DFT results

Compound; Symmetry; Case; Method; Result
Li2TaNbO6; P4/mmm; -; PBE; formation energy -2.5 eV/atom
TaNbO5; Pmn21; +0.5% uniaxial strain along [010]; LDA; volume 14 Å³/atom